* tetragonal ordered HfGe₀.₅Si₀.₅O₄ (No. 115), ε_biax = +1.5% in the (001) plane: DFT-LDA direction-averaged hole mass m_h (harmonic mean) 2.977 mₑ
* triclinic C₁₄H₁₆Cl₂N₂O₆ (No. 2): DFT-LDA (remark: doubtful) direction-averaged hole mass m_h (harmonic mean) 5.521 mₑ
* orthorhombic yttrium chromite (No. 62), +1.6% [100] uniaxial strain, lateral dimensions fixed: vdW-DF (remark: not the ground state) direction-averaged hole mass m_h (harmonic mean) 2.551 mₑ, largest on-site spin moment 2.751 Bohr magnetons; vs measured: unstrained YCrO3 (orthorhombic perovskite, Pnma): ordered moment 3 μB (for Cr, neutron diffraction)
* tetragonal ordered In₀.₅Al₀.₅P (No. 115), external pressure of 2 GPa: r2SCAN meta-GGA direction-averaged hole mass m_h (harmonic mean) 0.288 mₑ
* SiBiTe3 (R-3): r²SCAN+D3(BJ) direction-averaged hole mass m_h (harmonic mean) 0.607 mₑ
* CuGaSTe (Cc): DFT (PBEsol) direction-averaged hole mass m_h (harmonic mean) 0.221 mₑ, G_VRH 31.52 GPa, polycrystalline Young's modulus (Hill) 82.12 GPa, ν_VRH 0.303, longitudinal sound speed in the polycrystalline material 4.504 km s⁻¹
* Pb2ScBiO6 (Fm-3m), on the lattice of Ba2ScBiO6: AK13 (remark: doubtful) direction-averaged hole mass m_h (harmonic mean) 1.870 mₑ
* tetragonal SnGe₉Si₂ (No. 115): EV93 direction-averaged hole mass m_h (harmonic mean) 0.089 mₑ
* tetragonal In₂B₃N₅ (No. 119): DFT (PBEsol) (remark: doubtful) direction-averaged hole mass m_h (harmonic mean) 0.404 mₑ
* orthorhombic sulfur (No. 67): r²SCAN+D3(BJ)+SOC direction-averaged hole mass m_h (harmonic mean) 0.596 mₑ
* BaTiO3 (Amm2), +5.4% shear strain between [001] and [010]: DFT (PBEsol) (remark: doubtful) direction-averaged hole mass m_h (harmonic mean) 1.206 mₑ
* Al4C2SSe (I-4): r2SCAN meta-GGA direction-averaged hole mass m_h (harmonic mean) 0.465 mₑ, G_VRH 71.88 GPa, polycrystalline Young's modulus (Hill) 178.8 GPa, C11 181.9 GPa, C12 79.37 GPa
* rhombohedral ordered Sc₀.₅In₀.₅N (No. 166): DFT (PBEsol) direction-averaged hole mass m_h (harmonic mean) 0.401 mₑ, G_VRH 110.3 GPa, polycrystalline Young's modulus (Hill) 278.6 GPa, C11 384.6 GPa, C12 114.0 GPa
* C14H8S6 (P21/c), at 4 GPa: mBEEF direction-averaged hole mass m_h (harmonic mean) 1.830 mₑ
* monoclinic ordered Hf₀.₂₅Ti₀.₇₅O₂ (No. 8), ε_biax = +1% in the (001) plane: r2SCAN meta-GGA direction-averaged hole mass m_h (harmonic mean) 2.843 mₑ, E_strained − E_unstrained 1.957 meV per atom, average of the two in-plane principal stresses (tension taken as positive) 2.844 GPa
* monoclinic LaYTa₂O₈ (No. 5), (001)-plane biaxial strain: +2%, cell clamped out of plane: DFT (PBEsol) direction-averaged hole mass m_h (harmonic mean) 1.983 mₑ, E_strained − E_unstrained 9.274 meV per atom, average of the two in-plane principal stresses (tension taken as positive) 5.856 GPa
* monoclinic C₈H₈Br₄ (No. 14), ε_biax = +2.25% in the (001) plane: rVV10 direction-averaged hole mass m_h (harmonic mean) 1.581 mₑ, E_strained − E_unstrained 1.037 meV per atom, average of the two in-plane principal stresses (tension taken as positive) 0.522 GPa
* triclinic C₅H₄N₂O₃Se₂ (No. 2), external pressure of 2 GPa: rVV10 (remark: doubtful) direction-averaged hole mass m_h (harmonic mean) 1.993 mₑ
* C26H12F6P2S4 (P-1): TASK (remark: doubtful) direction-averaged hole mass m_h (harmonic mean) 4.073 mₑ
* CO2 (Pa-3), at 2 GPa: DFT-LDA (remark: doubtful) direction-averaged hole mass m_h (harmonic mean) 3.142 mₑ
* orthorhombic Cs₂SeS₂ (No. 36), -3% [001] uniaxial strain, lateral dimensions fixed: DFT (PBEsol) direction-averaged hole mass m_h (harmonic mean) 2.079 mₑ, E_strained − E_unstrained 2.383 meV per atom, tension-positive uniaxial stress -0.734 GPa
* trigonal In₅AlP₅As (No. 156): DFT (PBEsol) direction-averaged hole mass m_h (harmonic mean) 0.161 mₑ
* orthorhombic ordered In₀.₂₅Sc₀.₇₅N (No. 44), in the GaSc₃N₄ lattice: revTPSS direction-averaged hole mass m_h (harmonic mean) 0.485 mₑ
* CsH (Pm-3m): r2SCAN meta-GGA direction-averaged hole mass m_h (harmonic mean) 0.507 mₑ
* CaB2O4 (Cccm): MS-PBEl (remark: doubtful) direction-averaged hole mass m_h (harmonic mean) 1.444 mₑ
* monoclinic germanium tetrabromide (No. 15), external pressure of 8 GPa: mBEEF direction-averaged hole mass m_h (harmonic mean) 0.699 mₑ
* monoclinic FeSbSe (No. 14), ε_biax = -2.4% in the (001) plane: r2SCAN meta-GGA direction-averaged hole mass m_h (harmonic mean) 0.843 mₑ, E_strained − E_unstrained 20.80 meV per atom, average of the two in-plane principal stresses (tension taken as positive) -8.013 GPa
* tetragonal Cu₂HgSiS₄ (No. 121): r²SCAN+D3(BJ) direction-averaged hole mass m_h (harmonic mean) 0.528 mₑ
* trigonal Mg₂Zn₄SeTe₅ (No. 156): DFT-LDA direction-averaged hole mass m_h (harmonic mean) 0.250 mₑ
* tetragonal Mg₂AgAlTe₄ (No. 121), ε_biax = -0.5% in the (100) plane: r²SCAN+rVV10 direction-averaged hole mass m_h (harmonic mean) 0.471 mₑ, E_strained − E_unstrained 0.223 meV per atom, average of the two in-plane principal stresses (tension taken as positive) -0.222 GPa
* hexagonal WMo₂Se₆ (No. 187), ε_biax = -1.5% in the (0001) plane: r2SCAN meta-GGA (remark: doubtful) direction-averaged hole mass m_h (harmonic mean) 1.356 mₑ
* monoclinic LiSb₃O₈ (No. 14): HSE06 hybrid DFT (remark: doubtful) direction-averaged hole mass m_h (harmonic mean) 2.166 mₑ